[r²SCAN] NbPd₇ (100) in Cmmm, #65: surface energy = 1.77 J/m2
[r²SCAN] Sr2CaWO6 in P21/c, (11-1) surface: surface energy = 1.13 J/m2